Computed values

formula  space group  case  theory  remark  phonon thermal conductivity at 300 K with the defect's mass mismatch but unchanged force constants [W/mK]
4H-SiC  P63mc  Cu on C's site, 4H polytype, quasi-cubic (k) C site, charge +3, Cu relaxed off the site, no free-carrier scattering, 1e20 defects/cm³, averaged over directions  r²SCAN + T-matrix and Boltzmann transport  this method missed its lab check on dopants that give free carriers; may not be converged in the phonon mesh  217